DFT results

compound  space group  case  theory  remark  result
AlGaSb₂  P3m1  at 20 GPa  PET-OMAD-S+D3(BJ) (machine-learned potential)  -  cell volume per atom 22.3 Å³/atom
beta-hafnium nitride iodide  -  -  optB88-vdW  -  harmonic mean of the directional hole effective masses 0.574 m_e
NiTiSi₄  R3̄m  -  DFT-LDA  -  ΔE_f -0.42 eV/atom
Sn₃TiS₇Se  P3m1  -4.5% uniaxial strain along [11-20], other dimensions held  rev-vdW-DF2  -  mean nearest-neighbour distance 2.530 Å; min. Ti–1NN distance 2.425 Å; distance from Ti to its farthest first-shell neighbor 2.527 Å
Nb₄Cr₂C₃  P3̄m1  on the lattice of Ta2Nb4C3  PW91  -  magnetic moment per atom 0.00 μB/atom
BiPtRhAg  F4̄3m  on the lattice of LiRhPtBi  DFT (PBE)  -  D(E) averaged from about 0.2 eV below to about 0.2 eV above E_F 0.738 states/eV per atom; mean magnitude of the group velocity on the Fermi surface 4.122 10⁵ m/s
VTaLiNaO₆  R3  -1.2% biaxial strain in the (11-20) plane  DFT (PBE)  -  harmonic mean of the directional hole effective masses 3.228 m_e
TiSiC2  Cm  -  DFT (PBEsol)  doubtful  harmonic mean of the directional hole effective masses 2.515 m_e
W2Mo2S5Se3  P3m1  +3% biaxial strain in the (0001) plane  PBE+D3(BJ)  -  E_strained − E_unstrained 25.10 meV per atom; mean in-plane normal stress in the tension-positive convention 7.086 GPa
L12 Pt3Mn  Pm-3m  on the lattice of Pt3Zn  DFT (PBE)  -  speed of sound (shear waves, polycrystal) 2.284 km s⁻¹; Θ_D (elastic) 307.4 K
Zn₅MgO₆  Cm  -  SevenNet-l3i5 (machine-learned potential)  -  G_H 40.29 GPa; modulus of elasticity (Hill average) 109.3 GPa; polycrystalline Poisson's ratio ν (Hill average) 0.357; speed of sound (longitudinal, polycrystalline) 6.021 km s⁻¹; speed of sound (shear waves, polycrystal) 2.839 km s⁻¹; Θ_D (elastic) 411.2 K
ZnCdSSe  P3m1  +1.5% biaxial strain in the (11-20) plane  r2SCAN meta-GGA  -  conduction-band effective mass 0.14 m_e
tetragonal strontium zirconate  -  -  r2SCAN meta-GGA  doubtful: it includes the strain energy of another functional's geometry  energy per atom referenced to the Pm3̄m structure -40.80 meV per atom
AlGa₅P₆  Pm  -1.5% biaxial strain in the (001) plane  DFT (PBEsol)  doubtful  conduction-band effective mass 0.37 m_e
ZnMg₂O₃  P3̄m1  -  DFT (PBE)  -  cell volume per atom 9.8 Å³/atom
FeSb  P63/mmc  -  DFT (PBE)  not the ground state  D(E) averaged from about 0.2 eV below to about 0.2 eV above E_F 0.967 states/eV per atom; degree of spin polarisation around E_F -44.40 %; highest spin moment of any atom 1.378 Bohr magnetons